First-principles data

NiIrF6 in #148 was studied in DFT (r2SCAN), where its bulk modulus equals 46 GPa.